Calculated properties

compound; space group; system; theory; average nearest-neighbor outward relaxation at the defect site [Å]; largest displacement of a host atom [Å]
Ge3 Mo4 V1; C2/c; neutral Va_Ge center (next to 2 Ge and 8 Mo), 32-atom supercell; r2SCAN meta-GGA; -0.054; 0.250
Mg11 Ni1 Sr1; C2/m; neutral Mg_Ni center, 52-atom supercell; r2SCAN meta-GGA; 0.155; 0.213
Co2 Rh1; Fd-3m; neutral Rh_Co center, 24-atom supercell; DFT (PBEsol); 0.053; 0.059
Fe2Pt5Ni5; C2/m; neutral Pt vacancy (next to 8 Ni and 4 Pt), 36-atom cell; r2SCAN meta-GGA; -0.045; 0.109
W3MoSe4Te4; P-6m2; neutral Se vacancy (next to 3 Mo), 48-atom cell; r2SCAN+rVV10; -0.019; 0.066
PtPdNi2; Cm; neutral Pt vacancy, 36-atom cell; r2SCAN meta-GGA; -0.075; 0.115
Al2 Cu1 Ir2 Ni1 Ti2; P-4m2; neutral Ni_Al center, 32-atom supercell; r2SCAN meta-GGA; 0.028; 0.088
Mn1 Pt2 Zr1; I4/mmm; neutral Vac_Zr center, 32-atom supercell; r2SCAN meta-GGA; -0.086; 0.323
LiGaI4; I-4; neutral Li vacancy, 48-atom cell; r2SCAN meta-GGA; -0.104; 0.133
Ag1 Al8 Cu1 W2; P312; neutral Vac_W center (next to 9 Al and 3 Cu), 36-atom supercell; r2SCAN meta-GGA; 0.038; 0.154
As7 Ga4 In3; R3; neutral Vac_In center, 28-atom supercell; r2SCAN meta-GGA; -0.282; 0.313
Al4 C1 N2 O1; I-42m; neutral Vac_N center, 40-atom supercell; r2SCAN meta-GGA; 0.001; 0.050
Ag1 Al2 Ti1; P4/mmm; neutral Vac_Ti center, 32-atom supercell; r2SCAN meta-GGA; -0.027; 0.035
Hf1 Pt1 S2 Se2; P3m1; neutral Vac_S center (next to 3 Pt), 24-atom supercell; r2SCAN+D3(BJ); 0.050; 0.067
P3 Rh4 Sr1; P4/mmm; neutral Vac_Rh center, 32-atom supercell; r2SCAN meta-GGA; -0.056; 0.110
Ta2Mo4C3; C2/m; neutral C vacancy (next to 2 Mo and 4 Ta), 27-atom cell; r2SCAN meta-GGA; -0.002; 0.028